Computed values

compound & case & functional & remark & result \\
\hline
bare (-111) surface of monoclinic HfO2 & N atom (in C6H18N3Zr; bonded to 2 C and Zr) of the adsorbed product of the step Zr(NMe2)4 → Zr(NMe2)3* + NMe2*, surface coverage 0.76 nm⁻² & r2SCAN on r2SCAN+rVV10 geometries & the product may have lower forms & Bader charge of N (ground state) -1.30 e; Bader charge of N (with the core hole, counting its charge) -1.21 e; adsorbate's gain of Bader electrons with the core hole (which overstates the charge transfer) 0.24 \\
bare β-Si3N4(0001) & surface N atom (bonded to 2 Si, and to Sn of the adsorbate; 0.1 Å below the adsorbate-free surface's top heavy atom) beside intact adsorbed Sn(NMe2)4, coverage 0.67 per nm² & r2SCAN on r2SCAN+rVV10 geometries & the surface is metastable, as it has a lower form & Bader charge of N (ground state) -2.06 e; Bader charge of N (with the core hole, counting its charge) -1.60 e \\